Simulation summary

1. freestanding (110)-oriented monoclinic ZrO2 (P21/c) thin film with a thickness of 8 cation layers, surface loading of 1 H2O for every 39 Å² of each face: one-shot HSE06 on r2SCAN+rVV10 orbitals and geometries (remark: not checked against measurements; sensitive to the arrangement of H; the k-mesh can miss a band edge) mean electron affinity χ of the two faces, referenced to the bulk conduction band minimum 2.29 eV